Computed values

Within B3LYP-D4/C-PCM with no outer waters, the [Mn(NH3)3(H2O)3]³⁺ complex in water (spin quintet, in an octahedral ligand field) is found to have a shortest bond length from Mn to ammonia of 2.028 Å, a longest bond length from Mn to ammonia of 2.037 Å, a r_min(Mn–O_water) of 2.031 Å and a longest Mn–water bond distance of 2.203 Å.